According to PBE, K2SbNbO6 (Fm-3m) has a G_VRH of 113.3 GPa, a Young's modulus (Voigt–Reuss–Hill average) of 275.8 GPa, a single-crystal elastic constant C11 of 356.6 GPa, a single-crystal elastic constant C12 of 65.83 GPa, a single-crystal elastic constant C44 of 95.77 GPa and a ν_H of 0.218.

According to PBEsol, RbZn4As3 (P4/mmm) has a G_VRH of 19.79 GPa, a Young's modulus (Voigt–Reuss–Hill average) of 50.51 GPa, a single-crystal elastic constant C11 of 92.17 GPa, a single-crystal elastic constant C12 of 17.46 GPa, a single-crystal elastic constant C13 of 19.85 GPa and a single-crystal elastic constant C33 of 51.39 GPa.

According to PET-OMat-S (machine-learned potential), TiTaRu2Si4 (P2/m) has a G_VRH of 89.91 GPa and a Young's modulus (Voigt–Reuss–Hill average) of 230.2 GPa.

According to PET-MAD-S 1.6 (machine-learned potential), In5P2As2Sb (Imm2) has a G_VRH of 25.55 GPa, a Young's modulus (Voigt–Reuss–Hill average) of 66.55 GPa, a ν_H of 0.303, a Vickers hardness H_V from an empirical formula of 3.857 GPa, a v_L (polycrystal) of 4.131 km/s and a transverse elastic wave velocity in the polycrystal of 2.197 km/s.

At the MACE-MPA-0 (machine-learned potential) level, WNb2CN2 (P-6m2) shows a G_VRH of 109.9 GPa, a Young's modulus (Voigt–Reuss–Hill average) of 293.9 GPa, a single-crystal elastic constant C11 of 444.8 GPa, a single-crystal elastic constant C12 of 206.3 GPa, a single-crystal elastic constant C13 of 212.6 GPa and a single-crystal elastic constant C33 of 567.4 GPa.

According to MACE-MPA-0 (machine-learned potential), La2CdS4 (Fd-3m) has a G_VRH of 15.88 GPa, a Young's modulus (Voigt–Reuss–Hill average) of 43.27 GPa, a single-crystal elastic constant C11 of 68.82 GPa, a single-crystal elastic constant C12 of 44.09 GPa, a single-crystal elastic constant C44 of 18.78 GPa and a ν_H of 0.362.

At the PET-OMat-S (machine-learned potential) level, Mn6Ni2CN (P4/mmm) shows a G_VRH of 44.60 GPa, a Young's modulus (Voigt–Reuss–Hill average) of 115.3 GPa, a single-crystal elastic constant C11 of 167.5 GPa, a single-crystal elastic constant C12 of 59.74 GPa, a single-crystal elastic constant C13 of 48.93 GPa and a single-crystal elastic constant C33 of 182.6 GPa.

According to MACE-MPA-0 (machine-learned potential), CdMn2ZnS4 (Pm) (remark: not the ground state) has a G_VRH of 14.95 GPa and a Young's modulus (Voigt–Reuss–Hill average) of 40.79 GPa.

At the SevenNet-0 (machine-learned potential) level, Mn2RhCo (Fm-3m) shows a G_VRH of 64.73 GPa, a Young's modulus (Voigt–Reuss–Hill average) of 176.6 GPa, a single-crystal elastic constant C11 of 280.1 GPa, a single-crystal elastic constant C12 of 184.2 GPa, a single-crystal elastic constant C44 of 79.15 GPa and a ν_H of 0.364.

At the SevenNet-0 (machine-learned potential) level, Pb2TiHfO6 (P4/mmm) shows a G_VRH of 82.16 GPa, a Young's modulus (Voigt–Reuss–Hill average) of 212.4 GPa, a single-crystal elastic constant C11 of 276.9 GPa, a single-crystal elastic constant C12 of 124.8 GPa, a single-crystal elastic constant C13 of 107.7 GPa and a single-crystal elastic constant C33 of 302.2 GPa.

At the r2SCAN level, cubic AlP shows a G_VRH of 52.12 GPa, a Young's modulus (Voigt–Reuss–Hill average) of 131.3 GPa, a single-crystal elastic constant C11 of 138.3 GPa, a single-crystal elastic constant C12 of 67.53 GPa and a single-crystal elastic constant C44 of 67.59 GPa.

According to PBE+D3(BJ), LiAgTe (F-43m) has a G_VRH of 13.23 GPa, a Young's modulus (Voigt–Reuss–Hill average) of 36.16 GPa, a single-crystal elastic constant C11 of 57.05 GPa, a single-crystal elastic constant C12 of 39.49 GPa and a single-crystal elastic constant C44 of 17.41 GPa.

At the EAM (force field) level, Co3Pd3Ni2 (Pmm2) shows a G_VRH of 53.73 GPa, a Young's modulus (Voigt–Reuss–Hill average) of 145.7 GPa, a ν_H of 0.356, a v_L (polycrystal) of 4.889 km/s, a transverse elastic wave velocity in the polycrystal of 2.313 km/s and a Θ_D (elastic) of 332.3 K.

Experiment gives ZnO (P63mc) a shear modulus of 45.6 GPa (polycrystal, 298 K, density 5700 kg/m3, read from graph), a Young's modulus of 123 GPa (298 K, isotropic average from single-crystal elastic constants), a Poisson's ratio of 0.34, a transverse speed of sound of 2.73 km/s (303 K) and a Debye temperature of 416 K. Experiment gives ZnO (hexagonal, point group 6mm, P63mc) a longitudinal speed of sound of 6400 m/s (single crystal, extensional mode). According to PBEsol, rock-salt ZnO (Fm-3m) has a G_VRH of 69.21 GPa, a Young's modulus (Voigt–Reuss–Hill average) of 184.8 GPa, a ν_H of 0.335, a v_L (polycrystal) of 6.353 km/s, a transverse elastic wave velocity in the polycrystal of 3.162 km/s and a Θ_D (elastic) of 494.3 K.

According to MACE-MPA-0 (machine-learned potential), Pt2GeSi (P21/m) has a G_VRH of 56.27 GPa, a Young's modulus (Voigt–Reuss–Hill average) of 152.1 GPa, a ν_H of 0.352, a v_L (polycrystal) of 4.389 km/s, a transverse elastic wave velocity in the polycrystal of 2.099 km/s and a Θ_D (elastic) of 279.1 K.

At the MACE-MPA-0 (machine-learned potential) level, HfZr2N3 (I4/mmm) shows a G_VRH of 127.6 GPa, a Young's modulus (Voigt–Reuss–Hill average) of 328.7 GPa, a single-crystal elastic constant C11 of 422.9 GPa, a single-crystal elastic constant C12 of 213.7 GPa, a single-crystal elastic constant C13 of 143.7 GPa and a single-crystal elastic constant C33 of 478.3 GPa.

At the SevenNet-0 (machine-learned potential) level, FeCo9 (P-6m2) shows a G_VRH of 70.22 GPa, a Young's modulus (Voigt–Reuss–Hill average) of 174.1 GPa, a single-crystal elastic constant C11 of 191.8 GPa, a single-crystal elastic constant C12 of 85.00 GPa, a single-crystal elastic constant C13 of 37.14 GPa and a single-crystal elastic constant C33 of 305.1 GPa.

According to PBEsol, ZrAl2 (Fd-3m) has a G_VRH of 98.07 GPa, a Young's modulus (Voigt–Reuss–Hill average) of 231.2 GPa, a single-crystal elastic constant C11 of 256.9 GPa, a single-crystal elastic constant C12 of 51.47 GPa, a single-crystal elastic constant C44 of 95.10 GPa and a ν_H of 0.179.

At the PBE+D3 level, Sn2GeSi (P-4m2) (remark: doubtful) shows a G_VRH of 29.05 GPa, a Young's modulus (Voigt–Reuss–Hill average) of 73.44 GPa, a single-crystal elastic constant C11 of 95.63 GPa, a single-crystal elastic constant C12 of 20.89 GPa, a single-crystal elastic constant C13 of 38.61 GPa and a single-crystal elastic constant C33 of 79.82 GPa.

According to PET-OMat-S (machine-learned potential), PbMgSSe (P4/mmm) has a G_VRH of 31.79 GPa, a Young's modulus (Voigt–Reuss–Hill average) of 79.66 GPa, a single-crystal elastic constant C11 of 98.53 GPa, a single-crystal elastic constant C12 of 51.64 GPa, a single-crystal elastic constant C13 of 16.49 GPa and a single-crystal elastic constant C33 of 118.2 GPa.

At the optB88-vdW level, AlOCl (Pmmn) shows a G_VRH of 38.32 GPa, a Young's modulus (Voigt–Reuss–Hill average) of 92.73 GPa and a ν_H of 0.210.

At the SevenNet-0 (machine-learned potential) level, TiNbCo6 (P4/mmm) shows a G_VRH of 56.97 GPa, a Young's modulus (Voigt–Reuss–Hill average) of 155.4 GPa, a single-crystal elastic constant C11 of 233.5 GPa, a single-crystal elastic constant C12 of 174.1 GPa, a single-crystal elastic constant C13 of 168.2 GPa and a single-crystal elastic constant C33 of 224.0 GPa.

According to SevenNet-l3i5 (machine-learned potential), ZnMnAs (P4/nmm) has a G_VRH of 17.04 GPa, a Young's modulus (Voigt–Reuss–Hill average) of 48.09 GPa, a maximum zone-centre phonon frequency ω_max of the modelled cell of 283.3 cm⁻¹ and a ν_H of 0.411.

At the SevenNet-l3i5 (machine-learned potential) level, BaCaNb2O6 (P4/mmm) shows a G_VRH of 62.17 GPa, a Young's modulus (Voigt–Reuss–Hill average) of 166.0 GPa, a single-crystal elastic constant C11 of 323.8 GPa, a single-crystal elastic constant C12 of 96.15 GPa, a single-crystal elastic constant C13 of 87.73 GPa and a single-crystal elastic constant C33 of 321.2 GPa.